Computed values

Ba3SrPo4 (Cmmm) by r2SCAN+rVV10 → m<sub>h</sub>* along c 0.58 m_0, effective hole mass parallel to b 0.59 m_0, hole effective mass along a 0.60 m_0
rubidium copper scandium bromide RbCuScBr<sub>6</sub> (#1) by r2SCAN+rVV10 → hole effective mass m<sub>h</sub>* at 14° from [010] 3.6 m_0, hole mass 21° off [111] 16 m_0, hole mass 21° off [10−1] 16 m_0
ErTmAg2Te4 (Cmm2) by r2SCAN+rVV10 → m<sub>h</sub>* along c 0.35 m_0, effective hole mass parallel to b 0.47 m_0, hole effective mass along a 0.47 m_0
ThOTe (#129) by r²SCAN → in-plane (ab) hole effective mass 0.33 m_0, m<sub>h</sub>* along c 1.2 m_0
sodium scandium fluoride Na<sub>2</sub>ScF<sub>5</sub> (#63) by r²SCAN → m<sub>h</sub>* along c 5.0 m_0, effective hole mass parallel to b 7.5 m_0
RbPaI6 (C2/m) by r2SCAN+rVV10 → effective hole mass parallel to b 0.64 m_0, hole mass 5° off [10−1] 1.3 m_0, hole mass 18° off [101] 3.3 m_0
Rb3Cd2Br3Cl4 (Immm) by r2SCAN+rVV10 → effective hole mass parallel to b 0.68 m_0, hole effective mass along a 22 m_0
K<sub>2</sub>Na<sub>3</sub>P<sub>3</sub>O<sub>10</sub> (#15) by r²SCAN → effective hole mass parallel to b 2.1 m_0, hole effective mass along a 2.2 m_0
thallium osmium tantalum oxide TlOsTaO<sub>6</sub> (#8) by r²SCAN → effective hole mass parallel to b 3.4 m_0, hole effective mass m<sub>h</sub>* at 16° from the (001) normal 4.2 m_0, hole band mass in a direction inclined at 16° to [100] 9.9 m_0
BaFeTeO<sub>6</sub> (#149) by r2SCAN+U → in-plane (ab) hole effective mass 5.1 m_0, m<sub>h</sub>* along c 5.1 m_0
C<sub>21</sub>H<sub>14</sub>F<sub>2</sub>O<sub>2</sub> (#2) by r2SCAN+rVV10 → hole mass 3° off [1−10] 1.4 m_0, hole mass 17° off [11−1] 24 m_0, hole mass 20° off [111] 47 m_0
RbSb<sub>4</sub>F<sub>13</sub> (#87) by r2SCAN+rVV10 → in-plane (ab) hole effective mass 10 m_0, m<sub>h</sub>* along c 7.6 m_0